rev-vdW-DF2 predicts that Co(iPr-dad)2 adsorbed on Si-terminated CoSi2(111) precovered with 6.1 Co per nm² (1.49 nm² cell, iPr-dad: 1,4-diisopropyl-1,4-diazabutadiene) (remark: this method missed its lab check on clean surfaces; it binds differently on the clean surface) has a change in E_ads with respect to the pristine surface (positive = less strongly bound) of -2.01 eV. HSE gives Ir on Sn's site in rutile SnO2 (P42/mnm) (net spin 1 μB at charge +2 and 2 μB at charge +1) (remark: such barriers missed their lab check, and real ones can be far lower) a classical barrier for electron capture at charge state +2 (configuration-coordinate diagram) of 0.98 eV, an activation barrier for capture of an electron at charge +2, Marcus model of 1.21 eV, a height of the crossing point above the initial-state minimum in the configuration coordinate diagram, hole capture at q = +1 of 0.06 eV and a ΔE_b for h⁺ capture (Marcus), initial charge state +1 of 0.06 eV.